Calculated properties

Calculations on Co₅Ag₃ [P2/m, monoclinic] with GGA-PBEsol yield a lattice parameter a of 4.577 angstrom, a unit cell dimension b of 2.631 angstrom and a c-axis length of 8.600 angstrom. With HSE, we obtain for a FeAl(001) slab [Imma, orthorhombic] (16.3 Å thick) (remark: doubtful: the cells may be in different spin or electronic states, so their differences needn't come from the stated change) a near-Fermi-level density of states (DOS, window half-width ≈ 0.2 eV) of 0.239 states/eV per atom, a spin polarization near EF of -23.32 % and a maximum spin magnetic moment on a single atom of 2.978 Bohr magnetons.